Computed values

HSE06 (partly with r²SCAN force constants) + T-matrix and Boltzmann transport run on rutile GeO2 (P42/mnm), W on Ge's site, charge +2, no free-carrier scattering, 1e20 defects/cm³, averaged over directions (remark: the same calculation in r2SCAN missed its lab check on dopants that give free carriers; the defect's scattering is probably a little low) finished: LTC at 300 K with the defect modelled solely by changes in interatomic force constants = 41.5 W/m-K
r2SCAN meta-GGA run on Si2N2O (Cmc21), Ge on Si's site, net spin 0 μB at charge 0 and 1 μB at charge -1 (remark: one charge is never the lowest (negative U); such barriers missed their lab check, and real ones can be far lower) finished: classical barrier to hole trapping by the defect in charge state -1, from configuration-coordinate curves = 1.98 eV